First-principles data

Formula  Symmetry  Case  Method  Remark  Result
Hf2CuBeAl2  C2/m  -  r2SCAN meta-GGA  the magnetic order is undecided  maximum magnetic moment on an individual atom 0.40 Bohr magnetons; μ_0M_s 0.18 T; abs((N_↑ − N_↓)/(N_↑ + N_↓)) at E_F 16 %; E(lowest non-FM order) − E(FM) 2 meV per magnetic atom
ScCu14Al  Pmm2  (010) face  r2SCAN meta-GGA  on the ScCu7 side of (010), next to Cu and Sc  r2SCAN dissociative adsorption energy of NH3 (adjacent fragments) -1.44 eV